Crystal  Symmetry  System  Functional  Remark  Result  measured
CsKTe  F-43m  -  MACE-MPA-0+D3(BJ) (machine-learned potential)  -  longitudinal speed of sound in a polycrystal 2.382 km/s; transverse speed of sound in a polycrystal 1.021 km/s; elastic Debye temperature 92.78 K  -
SbN9  R-3  at 6 GPa  PET-OMat-S+D3(BJ) (machine-learned potential)  without LO-TO splitting  highest zone-center phonon 2283 cm⁻¹  -
K₃LaY₂Te₆  No. 12  -  PBEsol  -  bulk modulus 29 GPa  -
MgHgSeTe  P3m1  -  LDA  -  computed band gap 0.00 eV  -
CsRb₃Sr₂Ca₂As₄  No. 42  at 0.5 GPa  PET-OMat-S (machine-learned potential)  -  volume 37.7 Å³ per atom  -
MgCd₂ZnO₄  No. 160  strained +1.8% in shear between [0001] and [112̄0]  PBEsol  -  lowest optical phonon at the zone centre (negative if imaginary) 28.83 cm⁻¹  -
CdHg2Zn2S5  Imm2  -  LDA  doubtful: the gap is so narrow that the bands may be inverted  electron effective mass 0.05 electron masses  -
Na₂LaO₆I  No. 148  -  PBEsol  -  static dielectric constant 17.3  -
L12 NbIr₃  -  +0.75% biaxial strain parallel to (001)  HSE06  -  density of states within about 0.2 eV of the Fermi level 0.240 states/eV per atom; mean Fermi velocity 8.117 10⁵ m/s; energy relative to the unstrained cell 3.383 meV/atom; mean in-plane stress, positive in tension 4.811 GPa  -
stannite Ag₂ZnSnTe₄  -  -  PBEsol  -  formation energy -0.15 eV per atom  -
Sn₂SSeTe₂  No. 5  -  r2SCAN  -  hole mass (harmonic mean over directions) 0.203 m_e  -
ZrS3  P21/m  -1.5% uniaxial strain along [010]  HISS+SOC  -  computed band gap 2.21 eV  unstrained ZrS3 (ZrSe3 type, P21/m): optical gap = 2.08 eV (single crystal, indirect exciton gap, E perpendicular to b, optical absorption)